Simulation summary

Q: What does LDA give for the (110) surface of BeCo in Pm-3m (11.0 Å film)?
A: The density of states within about 0.2 eV of the Fermi level is 1.069 states/eV per atom, the spin polarisation near the Fermi level is -46.56 % and the largest spin moment on one atom is 0.826 μB.

Q: What does r2SCAN+rVV10 give for Ta2PdSe6 in C2/m?
A: The density of states within about 0.2 eV of the Fermi level is 0.123 states/eV per atom.

Q: What does WC give for the (11-20) surface of MoP in P-6m2 (4.8 Å film) (remark: doubtful)?
A: The density of states within about 0.2 eV of the Fermi level is 0.400 states/eV per atom.

Q: What does PBEsol give for the (001) surface of NbW2 in I4/mmm (14.5 Å film)?
A: The density of states within about 0.2 eV of the Fermi level is 1.182 states/eV per atom.

Task: estimate the LDA result for a 2D slab of NbSeTe in P63mc (number of layers: 1).
Answer: density of states within about 0.2 eV of the Fermi level 1.052 states/eV per atom

Q: What does LDA give for the (100) surface of CuAl5 in Cmmm (thickness t = 7.9 Å)?
A: The density of states within about 0.2 eV of the Fermi level is 0.405 states/eV per atom.

Task: estimate the revPBE result for the (111) surface of fluorite-type CoSi2 in Fm-3m (15.3 Å film).
Answer: density of states within about 0.2 eV of the Fermi level 0.466 states/eV per atom

Task: estimate the PW91 result for the (110) surface of Nb3W in Fm-3m (thickness t = 4.6 Å).
Answer: density of states within about 0.2 eV of the Fermi level 1.394 states/eV per atom